DFT results

| Compound | Space group | Case | Method | Remark | Result |
|---|---|---|---|---|---|
| antiparallel bilayer of BN sliding from Ab Ba to Ab Cb stacking | - | bottom-up stacking notation, uppercase anions | optB86b-vdW | not checked against measurements; this method probably binds layers somewhat too strongly | interlayer binding energy (in Ab Ba stacking) 23.96 meV/Å²; sliding barrier (out of Ab Ba stacking) 5.61 meV per unit cell; sliding barrier per area (out of Ab Ba stacking) 1.028 meV/Å²; sliding barrier (out of Ab Cb stacking) 1.81 meV per unit cell |
| alpha-Al2O3 | R-3c | Tc on Al's site, net spin 1 μB at charge +3 and 2 μB at charge +2 | HSE06 hybrid DFT | such values missed their lab check | Franck–Condon energy EFC in final charge state +3, from the ground-state geometry of initial charge state +2 1.03 eV; Huang–Rhys factor S for relaxation in charge state +3 from the geometry of charge state +2 13; effective harmonic phonon energy of the q = +3 potential energy curve in the +3/+2 configuration coordinate diagram 68 meV; Franck–Condon energy EFC in final charge state +2, from the ground-state geometry of initial charge state +3 1.09 eV; Huang–Rhys factor S for relaxation in charge state +2 from the geometry of charge state +3 14; effective harmonic phonon energy of the q = +2 potential energy curve in the +3/+2 configuration coordinate diagram 69 meV |